Simulation summary

| formula | case | theory | remark | result |
|---|---|---|---|---|
| hydroxylated (101) surface of α-cristobalite SiO<sub>2</sub>, 4.9 OH nm⁻², all single silanols | reaction O-Hf(NEtMe)3* + MeNH2 → O-Hf(NHMe)(NEtMe)2* + HNEtMe (co-reactant's ligand exchange; following O-H* + Hf(NEtMe)4 → O-Hf(NEtMe)3* + HNEtMe; the grafted Hf is bonded to one O and one OH of the surface), 1.63 nm² cell | r2SCAN+rVV10 | - | Bader charge of the reacting Hf atom at the transition state 2.52 e; Bader charge of the reacting H atom at the transition state 0.48 e |
| amorphous HfO2 with 6.7 OH per nm² | reaction SiMe2(NMe2)2 → SiMe2(NMe2)* + NMe2* (SiMe2(NMe2)2 = bis(dimethylamino)dimethylsilane), 1.19 nm² cell | r2SCAN+rVV10 | one patch of a glass that a learned potential made | Bader charge of the reacting Hf atom at the transition state 2.69 e; Bader charge of the reacting O atom at the transition state -1.47 e; Bader charge of the reacting Si atom at the transition state 3.03 e; Bader charge of the reacting N atom at the transition state -1.25 e |